First-principles data

MoHf2 (No. 12) by rSCAN -> density of states N(E) averaged over approximately E_F ± 0.2 eV 1.271 states/eV per atom, mean magnitude of the group velocity on the Fermi surface 3.558 10⁵ m/s
CoV2S6 (C2/m) by MVS -> density of states N(E) averaged over approximately E_F ± 0.2 eV 0.364 states/eV per atom, spin polarization P close to the Fermi level 87.67 %, largest local magnetic moment (spin contribution) 0.602 μ_B
IrAg2CuAl4 (P3m1) by DFT (LDA) -> density of states N(E) averaged over approximately E_F ± 0.2 eV 0.229 states/eV per atom
Ti2AlN (P63/mmc), +1% uniaxial strain along [1-100] by DFT-PBEsol -> density of states N(E) averaged over approximately E_F ± 0.2 eV 0.465 states/eV per atom, strain energy E_s 1.125 meV atom⁻¹, uniaxial tensile stress (negative in compression) 2.873 GPa